Compound	Space group	System	Theory	Result
ordered InAs0.5P0.5	P4/nmm	2 + 2 superlattice	HSE12	near-Fermi-level density of states (DOS, window half-width ≈ 0.4 eV) 0.380 states/eV per atom
Mo4Ir2PtAg	Pmm2	-	r2SCAN	volume 15 A^3/atom